First-principles data

HISS gives V_O with added S near the a-SiO2/a-InGaZnO4 interface (model 2) (3.2 Å into the a-InGaZnO4 from interface 1) (remark: one site in one model; shallow levels aren't counted) a most stable charge state over the full EF range of the a-InGaZnO4 bandgap of 0.00 e.
optB88-vdW//rev-vdW-DF2 gives surface decomposition of SiFI3* to SiFI2* + I* on the Si termination of tetragonal-phase WSi2(112) (remark: the same calculation in rev-vdW-DF2 missed its lab check; the saddle is mainly another motion than the bond's breaking) a forward activation barrier from the adsorbed reactant of 0.24 eV and an ETS − E(gas-phase reactant) of -0.62 eV.
r2SCAN predicts that an O atom (bonded to 1 In, 1 Ga and 1 Zn; 2.87 Å from the defect) at interstitial H (charge -1; as H on metal; nearest metals Zn at 1.6 Å, In at 2.1 Å, Ga at 2.4 Å, Ga at 3.1 Å and Ga at 3.2 Å) in amorphous phase of In-Ga-Zn-O with 1:3:2 cation stoichiometry (remark: not checked against measurements; a learned potential made the glass; usually not the lowest form at this charge; includes a lasting rearrangement of the glass; without the cell's charged background, about 0.2 eV higher per unit of positive charge; with the core hole its sign may differ) has an initial-state O 1s binding energy relative to the average for oxygen in the defect-free film of -0.04 eV and a ΔEB(O 1s, initial state) with respect to the same site in the defect-free cell of 0.14 eV.
CCSD(T)//PBE0-D3(BJ) predicts that the gas-phase reaction GaF2 → GaF + F (remark: not checked against measurements) has a bond dissociation enthalpy, ΔH_298 of 270.5 kJ/mol.
r²SCAN+rVV10 predicts that the tetragonal (P42/nmc) phase of Hf0.5Zr0.5O2 doped with Ga on 12.5% of cation sites, with 3.12% of the O sites vacant for charge compensation (fully relaxed, single Hf14Zr14Ga4O62 SQS) (remark: the tetragonal cell is distorted, and is tetragonal only on average) has an ECN of Ga of 4.3, a d_mean(Ga), bond length of 1.905 Å, an ECN of Hf of 6.5, a d_mean(Hf), bond length of 2.125 Å, an ECN of Zr of 6.8 and a d_mean(Zr), bond length of 2.151 Å.
B2GP-PLYP-D3(BJ)//ωB97X-D3(BJ) gives the ionizing collision of an electron with a free FeOF molecule producing FeF + O⁺ + 2e (remark: not checked against measurements; a ground state's spin is unsure) a 0 K thermochemical limit for the reaction of 18.06 eV.
LAK on r²SCAN geometries gives an O atom (bonded to 2 In and 1 Zn; 2.50 Å from the defect) at an O vacancy (charge 0; the missing O was bonded to 2 In, 1 Ga and 1 Zn; nearest metals Ga at 1.5 Å, Zn at 1.8 Å, In at 2.0 Å, In at 2.5 Å and Zn at 3.3 Å) in amorphous InGaZnO4 generated with a cooling rate of 3 K/ps (remark: such values missed their lab check; a learned potential made the glass) a ¹⁷O C_Q of 5.33 MHz.
ωB97M-V/SMD//B3LYP-D4 with 12 explicit outer waters and a learned potential's vibrations predicts that the aqueous conversion of [Cd(C2H8N2)(H2O)4]²⁺ (octahedral, singlet, ligand bound by 2 amine N) to [Cd(C2H8N2)(H2O)4]²⁺ (trigonal prismatic, singlet, ligand bound by 2 amine N) (ligand, in any protonation state: ethylenediamine) (remark: not checked against measurements; unsure by about 10 kJ/mol) has a standard Gibbs free energy change at 25 °C of 2.0 kJ/mol.
ωB97M-V//PBE0-D3(BJ) predicts that the gas-phase reaction Al(C2H5)2(dmap) → Al(CH3N(CH3)CHCH(CH3)O)(C2H5) + C2H6 (dmap: 1-dimethylamino-2-propoxide) (remark: not checked against measurements) has a ΔrH(298 K) of 158.1 kJ/mol.
transition-state theory on optB88-vdW//r²SCAN+rVV10 gives the reaction [C2H3O2]* + Hf(OiPr)4 → OiPr* + [C2H3O2]Hf(OiPr)3* (Hf(OiPr)4 = tetraisopropoxohafnium) at a full inhibitor layer of acetic acid (bound by AcOH → C2H3O2* + ½ H2; 7.4 per nm²), less one molecule per cell, on clean W(110) surface (1.48 nm² supercell, gas pressure 10 Pa) (remark: not checked against measurements; from a constrained structure, not a true saddle; the final products' energy is unknown; with estimated vibrations) a log10(r_net / s⁻¹) per site at 150 °C, competing reactions neglected of -48.7, a log10(r_net / s⁻¹) per site at 250 °C, competing reactions neglected of -40.5 and a log10(r_net / s⁻¹) per site at 350 °C, competing reactions neglected of -34.9.
PBEsol gives a B1-SrO/B1-BaO (110) superlattice (2 and 1 cation planes in turn, stress-free, space group Immm, pseudocubic axes a ≤ b) (remark: not checked against measurements) a unit-cell edge length a of 5.249 Å, a unit-cell edge length b of 5.249 Å, a lattice constant c of 5.261 Å, a formula-unit volume of 36.25 Å³ and a greatest deviation of any interaxial angle from 90° of 0.4 °.
r²SCAN+rVV10 gives bis(ethylcyclopentadienyl)ruthenium adsorbed on a full inhibitor layer of trichloro(propyl)silane (bound by Si(nPr)Cl3 → SiC3H7Cl2* + Cl*; 1.7 per nm²) on bare TiN(100) (1.78 nm² cell) (remark: not checked against measurements) a non-dissociative adsorption energy (negative if bound) of -0.89 eV.
r²SCAN+rVV10 predicts that an M-phase (P21/c) HfO2 (-101) film with 8 layers of metal ions and vacuum on both sides (H2O uptake: 5 per 35 Å² per face) (remark: not checked against measurements; some molecules are loosely bound and turn easily; sensitive to the arrangement of H) has an expansion (+) or contraction (−) of the 7–8 cation layer spacing relative to bulk (numbering starts at the face with the higher vacuum level) of -4.6 %.
a collision-limit estimate on r²SCAN-D4//PBE0-D3(BJ) predicts that the gas-phase reaction Sn(allyl)Me3 → SnMe3 + allyl (remark: not checked against measurements) has a log10 of an upper bound on the high-pressure rate constant in s⁻¹ at 200 °C of -3.3, a log10 of an upper bound on the high-pressure rate constant in s⁻¹ at 300 °C of 0.5 and a log10 of an upper bound on the high-pressure rate constant in s⁻¹ at 400 °C of 3.2.
r²SCAN + a Boltzmann size-effect model predicts that tetragonal Ni2ZrSi2 (I4/mmm, no. 139) ((110)-oriented single crystal, current in the (110) plane at 90° to [1-10], completely diffuse boundary scattering at the surfaces) (remark: not checked against measurements; its bulk resistivity comes from a calculation that missed its lab check) has a 295 K resistivity of a square nanowire, 5 nm × 5 nm cross-section of 21.8 uOhm cm, a 295 K resistivity of a square nanowire, 10 nm × 10 nm cross-section of 15.2 uOhm cm and a 295 K resistivity of a square nanowire, 20 nm × 20 nm cross-section of 11.8 uOhm cm.
r²SCAN on HSE06 geometries gives Si on Al's site in α-Al2O3 (R-3c) (charge 0, spin 1/2, about C3 symmetry, nucleus: O with 1 Si at 1.73 Å and 3 Al at 1.88 to 2.10 Å, 1.73 Å from the atom with the most spin, mean of 3 alike) (remark: this charge is never the stable one; the sign means little, as η is near 1) an eQV_zz/h at the ¹⁷O nucleus of -2.97 MHz.
RPA@PBEsol//r²SCAN+rVV10 gives H2S on clean Al(111) (associative (non-dissociative) adsorption at 0.91 nm⁻²) (remark: not checked against measurements) an electronic adsorption energy ΔE_ads, exothermic negative of -0.11 eV.
PBE0-D3(BJ)//ωB97X-D3(BJ) gives the gas-phase dissociation IrMeF3 → IrF3 + CH3 (remark: not checked against measurements; a ground state's spin is unsure) a bond dissociation energy (BDE) at 0 K of 2.20 eV.
HSE06 + Boltzmann transport with a constant relaxation time predicts that B20 cobalt monosilicide (P2_13, no. 198) (r2SCAN-optimized geometry) (remark: the same calculation in r2SCAN missed its lab check on Hall coefficients for a constant mean free path; its Fermi surface is small, so slight doping could change this greatly; may not be converged) has an ordinary low-field Hall coefficient RH at 295 K (negative for electrons) of -522 ×10⁻¹⁰ m³/C.
harmonic transition-state theory on r²SCAN+rVV10//rev-vdW-DF2 predicts that the reaction Al(N(CH3)2)3Br* → Al(N(CH3)2)3* + Br* on Al-terminated Al3Ta(110) (remark: the same calculation in rev-vdW-DF2 missed its lab check on barriers) has a log10 kf(200 °C) in s⁻¹ of 6.2, a log10 kf(300 °C) in s⁻¹ of 7.5, a log10 kf(400 °C) in s⁻¹ of 8.4 and a log10 of the reverse rate coefficient in s⁻¹ per surface site at 300 °C, for unit coverages of the reacting species of 2.2.
r²SCAN+rVV10 gives one In atom on a freestanding ML h-BN membrane with a single N-site vacancy (V_N) (adatom arriving from the upper side, at its relaxed position) a Bader charge of In of 0.37 e, a Hirshfeld-partitioned spin magnetization on In of 0.00 μB, a net magnetic moment (spin) of 0 μB and a distance of closest approach between In and B atoms of 2.50 Å.
HSE06 + Boltzmann transport with a constant relaxation time gives L12 Pt3Y (Pm-3m, no. 221) (r2SCAN-optimized geometry) (remark: the same calculation in r2SCAN missed its lab check on Hall coefficients for a constant mean free path) an ordinary low-field Hall coefficient RH at 295 K (negative for electrons) of 2.03 ×10⁻¹⁰ m³/C.
r²SCAN+rVV10 predicts that rutile TiO2 with 2 Al_Ti and 1 V_O per 16-f.u. cell (lowest-energy configuration found, (001) film under +2% biaxial strain, space group Cm) (remark: not checked against measurements; the rutile cell can't hold a distortion that may lower it) has an average bond length at the Al sites of 1.913 Å, a shortest Al bond length of 1.858 Å, an ECoN(Al) of 5.9, a maximum displacement d_max of Al from its ideal site of 0.08 Å, an average bond length at the Ti sites of 1.941 Å and a shortest Ti bond length of 1.740 Å.
HISS gives oxygen vacancy near the a-HfO2/a-SiO2 interface (0.3 Å deep in the a-HfO2 layer measured from interface 1, bonded to 1 Hf and 1 Si) (remark: one site in one model; shallow levels aren't counted; a lower structure may be missing) a thermodynamically stable charge state with EF at the valence band maximum of amorphous HfO2 of 2 e and a stable charge q with the Fermi energy at the amorphous HfO2 conduction-band edge of 0.00 e.